Q: What does r2SCAN meta-GGA give for Sn substituting for Al at the Σ5 (310)[001] symmetric tilt grain boundary in θ-CuAl₂ (substituting on the most compressed Al site, one solute atom per 0.91 nm²) (remark: not checked against measurements)?
A: The segregation energy from a substitutional site in bulk CuAl2 (negative if bound) is 0.64 eV.

Q: What does r2SCAN meta-GGA give for Mn substituting for Cu at the coincidence interface of Al-terminated θ-CuAl2(001) with O-terminated α-quartz SiO2(0001) (substituting for Cu 2.2 Å from the interface plane, one solute atom per 1.08 nm², matched at 3:5 surface cells, rotated by 15°, SiO2 strained by 3.5% and -0.4%) (remark: not checked against measurements; an idealized interface, with no sites tried inside the SiO2; the partner has distorted)?
A: The segregation energy from a substitutional site in bulk CuAl2 (negative if bound) is 0.03 eV.